{"compound": "P16 Pt1 Sb16 Sn16 Zn15", "space_group": "No. 1", "method": "r2SCAN+rVV10", "net magnetic moment [μB per atom]": 0.0}